Relaxed structures from a DFT study of In on Si's site next to interstitial Ni in Si (Fd-3m)

They can include metastable forms, forms that only their symmetry keeps from distorting, and reference structures, such as a clean host or a free molecule. Many lattices were held, and may come from another functional. Learned potentials proposed many of the starting structures, and made any amorphous part.

A supercell with the defect (1 In, 1 Ni and 215 Si atoms, charge -1), relaxed in r2SCAN:
217
Lattice="16.3327 0 0 0 0 16.3327 0 -16.3327 0" pbc="T T T"
Si 0.677 -15.657 0.673
Si 6.132 -15.65 0.692
Si 11.566 -15.646 0.688
Si 3.403 -12.929 0.685
Si 8.847 -12.927 0.68
Si 14.284 -12.927 0.689
Si 0.681 -10.194 0.695
Si 6.124 -10.207 0.682
Si 11.566 -10.209 0.679
Si 3.403 -7.485 0.68
Si 8.846 -7.485 0.681
Si 14.289 -7.493 0.691
Si 0.681 -4.766 0.678
Si 6.123 -4.764 0.68
Si 11.568 -4.764 0.684
Si 3.404 -2.043 0.679
Si 8.834 -2.043 0.693
Si 14.296 -2.038 0.672
Si 4.764 -14.289 2.044
Si 10.204 -14.286 2.045
Si 15.652 -14.293 2.038
Si 2.041 -11.568 2.044
Si 7.486 -11.568 2.042
Si 12.926 -11.565 2.045
Si 4.763 -8.846 2.042
Si 10.207 -8.847 2.041
Si 15.651 -8.841 2.047
Si 2.043 -6.124 2.041
Si 7.486 -6.124 2.041
Si 12.928 -6.125 2.043
Si 4.764 -3.403 2.041
Si 10.208 -3.402 2.043
Si 15.653 -3.402 2.037
Si 2.042 -0.68 2.037
Si 7.482 -0.68 2.046
Si 12.933 -0.68 2.037
Si 3.404 -15.654 3.4
Si 14.291 -15.653 3.402
Si 8.836 -15.65 3.396
Si 0.679 -12.932 3.402
Si 6.123 -12.929 3.404
Si 11.565 -12.927 3.405
Si 3.402 -10.209 3.405
Si 8.846 -10.207 3.403
Si 14.288 -10.198 3.396
Si 0.682 -7.49 3.399
Si 6.124 -7.486 3.403
Si 11.567 -7.486 3.403
Si 3.403 -4.765 3.402
Si 8.847 -4.764 3.404
Si 14.292 -4.765 3.399
Si 0.683 -2.045 3.399
Si 6.129 -2.043 3.398
Si 11.57 -2.041 3.4
Si 15.649 -11.553 4.745
Si 10.191 -0.679 4.744
Si 2.041 -14.296 4.763
Si 7.483 -14.289 4.763
Si 12.928 -14.289 4.76
Si 4.762 -11.571 4.765
Si 10.206 -11.567 4.766
Si 2.042 -8.848 4.764
Si 7.485 -8.846 4.764
Si 12.928 -8.845 4.762
Si 4.764 -6.125 4.763
Si 10.209 -6.124 4.764
Si 15.653 -6.137 4.751
Si 2.045 -3.405 4.762
Si 7.487 -3.403 4.763
Si 12.935 -3.402 4.761
Si 4.777 -0.682 4.75
Si 15.655 -0.683 4.759
Si 0.683 -15.66 6.124
Si 6.127 -15.654 6.124
Si 11.542 -15.655 6.098
Si 3.402 -12.936 6.126
Si 8.842 -12.929 6.124
Si 14.293 -12.905 6.099
Si 0.681 -10.211 6.123
Si 6.123 -10.209 6.125
Si 11.567 -10.205 6.124
Si 3.403 -7.488 6.124
Si 8.847 -7.485 6.124
Si 14.292 -7.49 6.123
Si 0.678 -4.785 6.105
Si 6.126 -4.765 6.124
Si 11.573 -4.765 6.124
Si 3.423 -2.039 6.104
Si 8.848 -2.043 6.123
Si 14.297 -2.046 6.123
Si 15.646 -14.264 7.442
Si 12.901 -0.674 7.439
Si 4.765 -14.296 7.487
Si 10.203 -14.288 7.484
Si 2.04 -11.575 7.488
Si 7.483 -11.568 7.486
Si 12.927 -11.565 7.484
Si 15.652 -8.851 7.486
Si 4.763 -8.848 7.485
Si 10.207 -8.845 7.485
Si 2.044 -6.127 7.483
Si 7.487 -6.124 7.485
Si 12.935 -6.126 7.485
Si 4.766 -3.405 7.483
Si 10.214 -3.402 7.486
Si 15.67 -3.425 7.462
Si 2.064 -0.698 7.463
Si 7.49 -0.68 7.486
Si 14.196 -15.559 8.72
Si 3.404 -15.66 8.844
Si 0.684 -12.947 8.844
Si 6.126 -12.932 8.849
Si 3.404 -10.211 8.847
Si 8.832 -10.194 8.846
Si 0.683 -7.491 8.844
Si 6.128 -7.49 8.845
Si 11.57 -7.488 8.848
Si 3.422 -4.785 8.85
Si 8.849 -4.766 8.846
Si 14.298 -4.766 8.843
Si 0.753 -2.114 8.775
Si 6.128 -2.045 8.844
Si 11.585 -2.046 8.842
Si 8.854 -15.657 8.85
Si 11.518 -12.881 8.851
Si 14.295 -10.216 8.85
Si 12.892 -14.25 10.13
Si 2.085 -14.264 10.214
Si 7.489 -14.293 10.208
Si 4.782 -11.553 10.211
Si 15.657 -11.59 10.203
Si 10.178 -11.538 10.221
Si 2.042 -8.851 10.208
Si 7.481 -8.841 10.209
Si 12.933 -8.85 10.207
Si 4.777 -6.137 10.207
Si 10.192 -6.143 10.21
Si 15.656 -6.129 10.205
Si 2.065 -3.425 10.19
Si 7.491 -3.402 10.207
Si 12.903 -3.447 10.212
Si 4.768 -0.683 10.206
Si 10.231 -0.685 10.202
In 15.628 -0.654 10.232
Si 6.126 -15.653 11.569
Si 11.563 -15.65 11.573
Si 3.428 -12.905 11.567
Si 8.839 -12.927 11.576
Si 14.287 -12.923 11.573
Si 0.677 -10.216 11.565
Si 6.132 -10.198 11.572
Si 11.566 -10.2 11.576
Si 3.405 -7.49 11.569
Si 8.837 -7.493 11.571
Si 14.291 -7.487 11.569
Si 0.685 -4.766 11.562
Si 6.129 -4.765 11.568
Si 11.544 -4.79 11.566
Si 3.405 -2.046 11.563
Si 8.855 -2.038 11.564
Si 0.808 -15.559 11.664
Si 14.197 -2.17 11.663
Ni 13.855 -15.217 12.005
Si 4.767 -14.289 12.932
Si 10.205 -14.292 12.929
Si 2.043 -11.565 12.933
Si 7.483 -11.565 12.934
Si 12.931 -11.564 12.929
Si 4.765 -8.845 12.932
Si 10.205 -8.842 12.934
Si 15.653 -8.85 12.928
Si 2.042 -6.126 12.925
Si 7.485 -6.125 12.932
Si 12.929 -6.127 12.931
Si 4.766 -3.402 12.925
Si 10.204 -3.404 12.932
Si 7.49 -0.68 12.927
Si 15.73 -14.25 12.968
Si 15.648 -3.447 12.957
Si 12.891 -0.758 12.969
Si 2.088 -0.674 12.959
Si 3.43 -15.655 14.318
Si 14.287 -15.65 14.297
Si 8.839 -15.646 14.294
Si 0.676 -12.881 14.342
Si 6.123 -12.927 14.295
Si 11.574 -12.935 14.287
Si 3.403 -10.205 14.293
Si 8.848 -10.209 14.294
Si 14.284 -10.2 14.294
Si 0.68 -7.488 14.29
Si 6.125 -7.486 14.293
Si 11.566 -7.483 14.294
Si 3.404 -4.765 14.287
Si 8.844 -4.764 14.292
Si 14.294 -4.79 14.316
Si 0.686 -2.046 14.275
Si 6.127 -2.041 14.29
Si 11.52 -2.039 14.34
Si 10.212 -11.573 15.648
Si 2.042 -3.402 15.646
Si 15.658 -0.685 15.629
Si 2.044 -14.288 15.657
Si 7.482 -14.286 15.656
Si 12.931 -14.292 15.656
Si 4.762 -11.567 15.654
Si 15.639 -11.538 15.682
Si 2.042 -8.845 15.653
Si 7.487 -8.847 15.653
Si 12.926 -8.842 15.655
Si 4.764 -6.124 15.651
Si 10.207 -6.121 15.653
Si 15.65 -6.143 15.668
Si 7.484 -3.402 15.652
Si 12.928 -3.404 15.656
Si 4.783 -0.679 15.669
Si 10.179 -0.668 15.681
